{"formula": "bare ZrN(100)", "case": "ordered monolayer of the amine C12H27N (R-NH2 → RNH2*, R = dodecyl)", "xc": "rev-vdW-DF2", "remark": "not checked against measurements; a small difference, which magnifies errors", "reaction energy per added molecule (on going from 3.18 to 3.82 per nm², negative if favourable) [eV]": -1.7, "reaction energy per added molecule (on going from 3.82 to 4.77 per nm², negative if favourable) [eV]": -1.5}
{"formula": "clean θ-TaN(0001) (Ta-terminated)", "case": "ordered monolayer of the carboxylic acid C9H18O2 (R-COOH → RCOO* + ½ H2, R = octyl)", "xc": "BEEF-vdW on rev-vdW-DF2 geometries", "remark": "not checked against measurements; the uncoated surface has a lower, rebuilt form; a small difference, which magnifies errors; at one density or more, a carboxylate has bent over, and binds through its carbon too", "reaction energy per added molecule (on going from 3.84 to 4.48 per nm², negative if favourable) [eV]": -1.9, "reaction energy per added molecule (on going from 4.48 to 5.38 per nm², negative if favourable) [eV]": -1.0}
{"formula": "bare Ni(111) surface", "case": "ordered monolayer of the carboxylic acid C13H23F3O2 (R-COOH → RCOO* + ½ H2, R = 12,12,12-trifluorododecyl)", "xc": "optB88-vdW on rev-vdW-DF2 geometries", "remark": "not checked against measurements; a small difference, which magnifies errors", "reaction energy per added molecule (on going from 3.21 to 3.85 per nm², negative if favourable) [eV]": -2.4, "reaction energy per added molecule (on going from 3.85 to 4.81 per nm², negative if favourable) [eV]": -2.4}
{"formula": "bare TiO₂(110) in the rutile structure", "case": "ordered monolayer of the phosphonic acid C11H26NO3P (R-PO(OH)2 → RPO3H* + H*, R = 11-aminoundecyl, H* on a surface anion)", "xc": "BEEF-vdW on rev-vdW-DF2 geometries", "remark": "not checked against measurements; sensitive to the slab's thickness; a small difference, which magnifies errors; at one density or more, protons moved, so the layer isn't quite the equation's product", "reaction energy per added molecule (on going from 2.61 to 3.49 per nm², negative if favourable) [eV]": -2.0}
{"formula": "bare RuO2(110)", "case": "ordered monolayer of the amine C4H11N (R-NH2 → RNH2*, R = butyl)", "xc": "BEEF-vdW on rev-vdW-DF2 geometries", "remark": "not checked against measurements; r2SCAN+rVV10's magnetism here may be an artefact; a small difference, which magnifies errors; at one density or more, without spin, though the layer may be magnetic", "reaction energy per added molecule (on going from 2.55 to 3.40 per nm², negative if favourable) [eV]": -1.2, "reaction energy per added molecule (on going from 3.40 to 5.10 per nm², negative if favourable) [eV]": -0.1}
{"formula": "bare ZnO(101̄0) in the wurtzite structure", "case": "ordered monolayer of the sulfonic acid C4H10O3S (R-SO3H → RSO3* + H*, R = butyl, H* on a surface anion)", "xc": "rev-vdW-DF2", "remark": "not checked against measurements; a small difference, which magnifies errors", "reaction energy per added molecule (on going from 2.39 to 2.98 per nm², negative if favourable) [eV]": -3.3, "reaction energy per added molecule (on going from 2.98 to 3.98 per nm², negative if favourable) [eV]": -1.8}
{"formula": "bare (11̄02) surface of α-Al₂O₃", "case": "ordered monolayer of the amine C8H19N (R-NH2 → RNH2*, R = octyl)", "xc": "rev-vdW-DF2", "remark": "not checked against measurements; a small difference, which magnifies errors", "reaction energy per added molecule (on going from 2.74 to 4.11 per nm², negative if favourable) [eV]": -2.4}
{"formula": "diamond(111) surface whose top C atoms each carry one H", "case": "ordered monolayer of the alkyne C20H38 (C-H* + R-C≡CH → C-CH=CHR*, R = octadecyl)", "xc": "rev-vdW-DF2", "remark": "not checked against measurements; a small difference, which magnifies errors", "reaction energy per added molecule (on going from 3.65 to 4.56 per nm², negative if favourable) [eV]": -2.8, "reaction energy per added molecule (on going from 4.56 to 5.21 per nm², negative if favourable) [eV]": -3.0}
{"formula": "bare Cu(100) surface", "case": "ordered monolayer of the phosphonic acid C11H23O3P (R-PO(OH)2 → RPO3H* + ½ H2, R = undec-10-enyl)", "xc": "r2SCAN+rVV10 on rev-vdW-DF2 geometries", "remark": "not checked against measurements; a small difference, which magnifies errors; at one density or more, a proton has passed between the heads, so the equation gives their average form", "reaction energy per added molecule (on going from 4.51 to 5.26 per nm², negative if favourable) [eV]": -2.3}
{"formula": "bare W(110)", "case": "ordered monolayer of the carboxylic acid C7H5F9O2 (R-COOH → RCOO* + ½ H2, R = 1H,1H,2H,2H-perfluorohexyl)", "xc": "BEEF-vdW on rev-vdW-DF2 geometries", "remark": "not checked against measurements; a small difference, which magnifies errors; at one density or more, a carboxylate has bent over, and binds through its carbon too", "reaction energy per added molecule (on going from 2.36 to 2.83 per nm², negative if favourable) [eV]": -1.0, "reaction energy per added molecule (on going from 2.83 to 3.54 per nm², negative if favourable) [eV]": -2.4}
{"formula": "bare Ta(110) surface", "case": "ordered monolayer of the phosphonic acid C11H23O3P (R-PO(OH)2 → RPO3H* + ½ H2, R = undec-10-enyl)", "xc": "rev-vdW-DF2", "remark": "not checked against measurements; a small difference, which magnifies errors", "reaction energy per added molecule (on going from 3.72 to 4.35 per nm², negative if favourable) [eV]": -3.4, "reaction energy per added molecule (on going from 4.35 to 5.21 per nm², negative if favourable) [eV]": -2.6}
{"formula": "bare β-Mo2N(001)", "case": "ordered monolayer of the thiol C4H10S (R-SH → RS* + ½ H2, R = butyl)", "xc": "BEEF-vdW on rev-vdW-DF2 geometries", "remark": "not checked against measurements; r2SCAN+rVV10's magnetism here may be an artefact; the uncoated surface has a lower, rebuilt form; a small difference, which magnifies errors", "reaction energy per added molecule (on going from 3.69 to 5.54 per nm², negative if favourable) [eV]": -1.6}
{"formula": "bare Ag(111) surface", "case": "ordered monolayer of the carboxylic acid C11H5F17O2 (R-COOH → RCOO* + ½ H2, R = 1H,1H,2H,2H-perfluorodecyl)", "xc": "optB88-vdW on rev-vdW-DF2 geometries", "remark": "not checked against measurements; a small difference, which magnifies errors", "reaction energy per added molecule (on going from 2.32 to 2.78 per nm², negative if favourable) [eV]": -1.6, "reaction energy per added molecule (on going from 2.78 to 3.47 per nm², negative if favourable) [eV]": -1.9}
{"formula": "bare tetragonal SrTiO3(001), TiO2-ended", "case": "ordered monolayer of C6H6O (R-OH → RO* + H*, R = phenyl, H* on a surface anion)", "xc": "r2SCAN+rVV10 on rev-vdW-DF2 geometries", "remark": "not checked against measurements; a small difference, which magnifies errors", "reaction energy per added molecule (on going from 2.20 to 3.30 per nm², negative if favourable) [eV]": -1.6, "reaction energy per added molecule (on going from 3.30 to 4.95 per nm², negative if favourable) [eV]": -1.6}
{"formula": "clean MgO(100)", "case": "ordered monolayer of the alcohol C4H10O (R-OH → RO* + H*, R = butyl, H* on a surface anion)", "xc": "r2SCAN+rVV10 on rev-vdW-DF2 geometries", "remark": "not checked against measurements; a small difference, which magnifies errors; at one density or more, protons moved, so the layer isn't quite the equation's product", "reaction energy per added molecule (on going from 3.25 to 3.79 per nm², negative if favourable) [eV]": -0.5, "reaction energy per added molecule (on going from 3.79 to 4.55 per nm², negative if favourable) [eV]": -1.5}
{"formula": "bare TiC(100)", "case": "ordered monolayer of the carboxylic acid C9H18O2 (R-COOH → RCOO* + ½ H2, R = octyl)", "xc": "BEEF-vdW on rev-vdW-DF2 geometries", "remark": "not checked against measurements; a small difference, which magnifies errors", "reaction energy per added molecule (on going from 3.57 to 4.29 per nm², negative if favourable) [eV]": -1.5, "reaction energy per added molecule (on going from 4.29 to 5.36 per nm², negative if favourable) [eV]": 0.0}
{"formula": "4H-SiC(0001) with one OH on every top-layer Si atom", "case": "ordered monolayer of the aminosilane C15H35NSi (O-H* + R-SiMe2(NMe2) → O-SiMe2R* + HNMe2, R = undecyl)", "xc": "BEEF-vdW on rev-vdW-DF2 geometries", "remark": "not checked against measurements; on the hexagonally stacked one of this polytype's two terraces; a small difference, which magnifies errors; at one density or more, the reference surface relaxed to a lower form", "reaction energy per added molecule (on going from 2.44 to 3.05 per nm², negative if favourable) [eV]": -0.8}
{"formula": "Ge(111):H (1 H per topmost Ge)", "case": "ordered monolayer of the alkene C10H20 (Ge-H* + R-CH=CH2 → Ge-CH2CH2R*, R = octyl)", "xc": "r2SCAN+rVV10 on rev-vdW-DF2 geometries", "remark": "not checked against measurements; a small difference, which magnifies errors", "reaction energy per added molecule (on going from 3.61 to 4.81 per nm², negative if favourable) [eV]": -2.2}
{"formula": "bare Pt(111) surface", "case": "ordered monolayer of the phosphonic acid C2H7O3P (R-PO(OH)2 → RPO3H* + ½ H2, R = ethyl)", "xc": "optB88-vdW on rev-vdW-DF2 geometries", "remark": "not checked against measurements; a small difference, which magnifies errors", "reaction energy per added molecule (on going from 3.75 to 4.28 per nm², negative if favourable) [eV]": -0.7}
{"formula": "clean AlN(101̄0)", "case": "ordered monolayer of the thiol C7H8S (R-SH → RS* + H*, R = benzyl, H* on a surface anion)", "xc": "rev-vdW-DF2", "remark": "not checked against measurements; a small difference, which magnifies errors", "reaction energy per added molecule (on going from 2.59 to 3.24 per nm², negative if favourable) [eV]": -2.9, "reaction energy per added molecule (on going from 3.24 to 4.32 per nm², negative if favourable) [eV]": -3.1}
{"formula": "clean GaN(101̄0)", "case": "ordered monolayer of the amine C6H7N (R-NH2 → RNH2*, R = phenyl)", "xc": "BEEF-vdW on rev-vdW-DF2 geometries", "remark": "not checked against measurements; a small difference, which magnifies errors; at one density or more, protons moved, so the layer isn't quite the equation's product", "reaction energy per added molecule (on going from 2.43 to 3.04 per nm², negative if favourable) [eV]": -2.7, "reaction energy per added molecule (on going from 3.04 to 4.06 per nm², negative if favourable) [eV]": -1.2}
{"formula": "bare Au(111) surface", "case": "ordered monolayer of the alcohol C4H10O (R-OH → RO* + ½ H2, R = butyl)", "xc": "r2SCAN+rVV10 on rev-vdW-DF2 geometries", "remark": "not checked against measurements; without the herringbone reconstruction; a small difference, which magnifies errors", "reaction energy per added molecule (on going from 3.92 to 4.58 per nm², negative if favourable) [eV]": 0.5, "reaction energy per added molecule (on going from 4.58 to 5.49 per nm², negative if favourable) [eV]": 0.7}
{"formula": "bare Al(111) surface", "case": "ordered monolayer of the amine C8H19N (R-NH2 → RNH2*, R = octyl)", "xc": "optB88-vdW on rev-vdW-DF2 geometries", "remark": "not checked against measurements; a thicker slab binds a little more weakly; a small difference, which magnifies errors", "reaction energy per added molecule (on going from 3.63 to 4.15 per nm², negative if favourable) [eV]": -1.1, "reaction energy per added molecule (on going from 4.15 to 4.84 per nm², negative if favourable) [eV]": -1.2}
{"formula": "bare CoSi2(111), ending in a Si-Co-Si trilayer", "case": "ordered monolayer of the carboxylic acid C5H10O2 (R-COOH → RCOO* + ½ H2, R = butyl)", "xc": "r2SCAN+rVV10 on rev-vdW-DF2 geometries", "remark": "not checked against measurements; a small difference, which magnifies errors; at one density or more, includes a rearrangement of the surface", "reaction energy per added molecule (on going from 4.10 to 5.47 per nm², negative if favourable) [eV]": 0.1}